DFT results

The S-vacancy pair (S_C–V_C) in 4H-silicon carbide (charge-state-specific ground-state geometry) was studied in HSE06 (remark: not checked against measurements), where its CTL (+2/+1) referenced to the valence band edge, cell volume changed hydrostatically by -1.5% equals 1.579 eV, its CTL (+2/+1) referenced to the valence band edge, cell volume changed hydrostatically by +1.5% equals 1.595 eV, its Fermi level above E_V at which the stable charge state changes between +2 and +1, with -2% biaxial strain in the (001) plane equals 1.439 eV, its Fermi level above E_V at which the stable charge state changes between +2 and +1, for the lowest-energy defect orientation at -1% strain under uniaxial stress along [100] equals 1.490 eV and its Fermi level above E_V at which the stable charge state changes between +2 and +1, for the lowest-energy defect orientation at +1% strain under uniaxial stress along [100] equals 1.501 eV.

H3O⁺-assisted hydrolysis of Sn(OH)3–OSn(OH)3 (a cluster mimicking SnO2) at the Sn–O bond in water (2 additional explicit water molecules, 1 M etchant, hydrolysis) was studied in PBE0-D3(BJ)/SMD//B3LYP-D4 (remark: this method missed its lab check; rough, as its top isn't a saddle; the metal has fewer neighbors than in many solids, so may react far more easily than its film; the metal may hold too few waters; ωB97M-V's barriers on metals are below measured ones; forms with a further bridge, which can be much lower, were left out), where its activation free energy at 25 °C (largest rise from the reactants or any earlier minimum) equals 39.3 kJ mol⁻¹ and its log10(k_Eyring/s⁻¹) per bond at 25 °C with 1 mol/L etchant equals 5.9.

Nb_4 on clean tetragonal W2N(001) (β-Mo2N structure) (lowest-energy structure lying parallel to the surface) was studied in PBEsol (remark: the surface is metastable, as it has a lower form), where its minimum Nb–Nb distance within the cluster equals 2.66 Å, its shortest interatomic distance to N in the surface equals 2.03 Å, its net atomic charge summed over the cluster, Bader method equals 1.35 e, its net Hirshfeld spin moment of the cluster equals 0.0 μ_B and its adhesion energy of the cluster to the support, without cluster relaxation energy (positive = attractive) equals 16.15 eV.

A Ga atom (with a share of the trapped electrons; neighbours O at 1.90, 1.90 and 1.91 Å; nearest metal In at 2.76 Å; 1.7 Å from the defect) at an O vacancy holding one H (charge -1; as H on metal; the missing O was bonded to 1 In and 2 Ga; nearest metals Ga at 1.7 Å, Ga at 1.9 Å, In at 1.9 Å, In at 3.2 Å and In at 3.3 Å) in indium gallium oxide (amorphous, 2 In per 1 Ga) was studied in r2SCAN (remark: such values missed their lab check; a learned potential made the glass; it may ionize in a larger cell; metals trap two of the electrons, and in HSE06 such forms are almost never as stable as charge +1), where its C_Q(⁷¹Ga) equals 16.1 MHz and its asymmetry parameter η of the electric field gradient tensor equals 0.75.

Within r2SCAN, an In atom (bonded to 5 O; 3.14 Å from the defect) at an O vacancy (charge 0; the missing O was bonded to 3 In; nearest metals In at 1.7 Å, In at 2.1 Å, In at 2.5 Å, In at 3.1 Å and In at 3.1 Å) in amorphous In-Ga-Zn-O (In:Ga:Zn = 4:1:1) (remark: such values missed their lab check, which had only other elements; a learned potential made the glass; it may ionize in a larger cell) is found to have an indium-115 quadrupolar coupling C_Q of -278 MHz and an asymmetry parameter η of the electric field gradient tensor of 0.87.

the dissociation N2H4* → NH2NH* + H* on the Mo(110) surface precovered with 1.1 toluene molecules per nm² (slab cell with a surface area of 1.75 nm²) was studied in harmonic transition-state theory on r2SCAN+rVV10//rev-vdW-DF2 (remark: the same calculation in rev-vdW-DF2 missed its lab check on clean surfaces' barriers), where its log₁₀ of the forward rate constant k_f (s⁻¹) at 200 °C equals 9.1, its log₁₀ of the forward rate constant k_f (s⁻¹) at 300 °C equals 9.8, its log₁₀ of the forward rate constant k_f (s⁻¹) at 400 °C equals 10.2 and its log10 of the reverse rate constant in s⁻¹ at 300 °C, per site at unit coverages equals -3.5.

Cl diffusion along the fcc Rh Σ3[1-10](112) STGB was studied in RPBE (remark: the same calculation in r2SCAN missed its lab check), where its Q = E_f + E_m along [1-10] (E_f = 0 if no defect must form) equals 1.33 eV and its Q = E_f + E_m along [11-1] (E_f = 0 if no defect must form) equals 2.01 eV.

diffusion of the pair of substitutional Cu and a vacancy on N sites along the Σ13 (510)[001] symmetric tilt grain boundary in rock-salt TiN was studied in r2SCAN (remark: not checked against measurements; a path might leave an antisite behind), where its [1-50] migration barrier equals 5.72 eV, its lowest-direction migration energy relative to bulk equals -0.22 eV and its migration barrier in the easiest direction minus the bulk's, plus the segregation energy equals -4.45 eV.

Within HISS + transition-state theory with a kT/h prefactor, near-interfacial oxygen vacancy in the Al2O3/Si(001) system (6.7 Å into the amorphous Al2O3 from interface 1, the upper (001) face of Si against Al2O3, total charge +1, reaction: H in the O vacancy → the vacancy + H on a nearby anion) (remark: one path at one site in one model; not checked against measurements) is found to have a log10 of the ZPE-corrected forward rate constant in s⁻¹ at 125 °C of -18.5, a log10 of the ZPE-corrected forward rate constant in s⁻¹ at 400 °C of -5.4, a log10 of the backward rate constant in s⁻¹, including ZPE correction, at 125 °C of 9.4 and a log10 of the backward rate constant in s⁻¹, including ZPE correction, at 400 °C of 11.1.

Interstitial Ni at the 30° Shockley partial in Ge (Fd-3m) (Burgers vector 1/6⟨112⟩, line along ⟨110⟩, glide plane (111), core structure: glide set, with its core atoms paired along the line, one defect per 16.1 Å of line) was studied in r2SCAN (remark: this method missed its lab check in Si), where its E_b to the dislocation (q = 0, E_b > 0 attractive) equals 0.57 eV.

Within r2SCAN ΔSCF on r2SCAN+rVV10 geometries, a surface N atom (bonded to 2 H, and to W of the adsorbate; 2.7 Å above the adsorbate-free surface's top heavy atom) beside reacted WF6 (split into F5H2NW (with NH2 from the slab, on N) and F (on Al)) on AlN (10-10) face with all top aluminum sites singly occupied by NH2 and all top nitrogen sites singly occupied by hydrogen (surface concentration Γ = 1.08 nm⁻²) (remark: its lab check passed, but had no case like this; other products may be lower; less sure, as electrons probably drifted into a level that the hole pulls down) is found to have a binding energy E_b of the nitrogen 1s level with respect to the vacuum level of the surface without adsorbates (calibrated to one measured line) of 402.89 eV, an E_B(N 1s) − E_B(substrate N 1s) of 2.02 eV and a final-state component of the N 1s CLS (referenced to the substrate line) of 0.71 eV.

Within RPBE//rev-vdW-DF2, CO2 on O-precovered Ir(211) (9.1 O/nm²) (slab cell with a surface area of 1.09 nm²) (remark: the same calculation in rev-vdW-DF2 missed its lab check on clean surfaces; the layer has a lower arrangement that the search missed; the search may have missed a lower arrangement of the layer; it binds differently on the clean surface) is found to have a change in adsorption energy relative to the clean surface (positive = weaker binding) of 0.18 eV.